Calculated properties

non-crystalline InGaZnO₄ formed by cooling at 270 kelvin per picosecond, O atom (bonded to 2 In and 1 Zn; 2.50 Å from the defect) at an O vacancy holding one H (charge +1; as H on metal; the missing O was bonded to 2 In and 2 Ga; nearest metals Ga at 1.9 Å, In at 2.2 Å, Ga at 2.6 Å, In at 2.8 Å and In at 3.5 Å) by DFT-r2SCAN (remark: not checked against measurements; a learned potential made the glass; without the cell's charged background, about 0.2 eV higher per unit of positive charge; with the core hole its sign may differ) => initial-state O 1s core-level binding energy shift relative to the O average in the defect-free film -0.09 eV, initial-state O 1s core-level binding energy shift relative to the same atom in the defect-free structure 0.23 eV